| crystal | space group | functional | remark | net moment [μB/atom] |
|---|---|---|---|---|
| hexagonal N₂ScTa | P6₃/mmc, no. 194 | DFT (r2SCAN) | - | 0.00 |
| hexagonal BIr₃LaSi | P-6m2, no. 187 | DFT (r2SCAN) | - | 0.00 |
| monoclinic Al₆Ga₅Nb₃O₂₄Zn | Cm, no. 8 | DFT (r2SCAN) | - | 0.00 |
| tetragonal Fe₉Sn | P4/m, no. 83 | DFT (r2SCAN) | - | 2.37 |
| monoclinic ScSe₂ | C2/m, no. 12 | DFT (r2SCAN) | - | 0.00 |
| La6CuCd | P-6 | DFT (r2SCAN) | - | 0.00 |
| trigonal Pb₂Tl | P-3m1, no. 164 | DFT (r2SCAN) | - | 0.00 |
| Na2AgPS4 | Pmn21 | revTPSS | - | 0.00 |
| tetragonal BeCrO₄ | I-4, no. 82 | r2SCAN+U | - | 0.00 |
| tetragonal CdGeIn₂N₄ | I-4, no. 82 | DFT (r2SCAN) | - | 0.00 |
| Hf3C2N | Immm | DFT (r2SCAN) | - | 0.00 |
| CrB-type CaSi | - | DFT (PBEsol) | - | 0.00 |
| trigonal BeGa₄MgMn₂Mo₃O₁₆ | P3m1, no. 156 | hybrid DFT (HSE06) | - | 0.00 |
| tetragonal C₃Pr₄Si₈W₈ | P4/mmm, no. 123 | DFT (r2SCAN) | 4f moments left out | 0.00 |
| RbO2 | I4/mmm | r2SCAN+rVV10 | - | 0.00 |
| rhombohedral AlSiTe₃ | R-3, no. 148 | rev-vdW-DF2 | - | 0.00 |
| hexagonal MnNi₂S₃ | P6₃/mmc, no. 194 | DFT (r2SCAN) | - | 0.00 |
| BiGaSe2 | R-3m | r2SCAN+rVV10 | - | 0.00 |
| orthorhombic InKTe | Pnma, no. 62 | DFT (r2SCAN) | - | 0.00 |
| triclinic As₂Cl₅ | P-1, no. 2 | rev-vdW-DF2 | - | 0.00 |
| triclinic Ga₈Se₅Te₇ | P1, no. 1 | r2SCAN+rVV10 | - | 0.00 |
| orthorhombic Co₅HfMn₃Sb₅Ta | Imm2, no. 44 | DFT (r2SCAN) | the magnetic order is undecided | 0.67 |
| PdO2 | Pa-3 | r2SCAN+rVV10 | - | 0.00 |
| monoclinic Ag₃Cr₃Fe₂Li₄O₁₆ | Cm, no. 8 | r2SCAN+U | the magnetic order is undecided | 0.04 |
| CaTa3ON5 | P31 | hybrid DFT (HSE06) | - | 0.00 |
| cubic BeIr₂Se₄ | Fd-3m, no. 227 | DFT (r2SCAN) | - | 0.00 |
| TaO2Br | P6/mmm | DFT (r2SCAN) | - | 0.00 |
| rhombohedral NdO₃Tl | R-3, no. 148 | HSE06+D3 | 4f moments left out | 0.00 |
| orthorhombic PSb | Pnma, no. 62 | r2SCAN+rVV10 | - | 0.00 |
| tetragonal BiCa₃LaTe₃ | P4/mmm, no. 123 | DFT (r2SCAN) | - | 0.00 |
| Li6BaBi2Te | R3m | HSE06+D3 | - | 0.00 |
| trigonal As₄Si₁₉ | P3m1, no. 156 | r2SCANh | - | 0.00 |